| compound | symmetry | system | theory | result |
|---|---|---|---|---|
| tetragonal LiZn | P4/mmm | - | PBEsol | density of states within about 0.2 eV of the Fermi level 0.310 states/eV per atom; mean Fermi velocity 10.75 10⁵ m/s |
| rhombohedral Zn$_{5}$S$_{2}$Se$_{2}$Te | R3m | +1.6% (10-10) biaxial strain | PBE | energy relative to the unstrained cell 3.675 meV/atom; mean in-plane stress, positive in tension 1.653 GPa |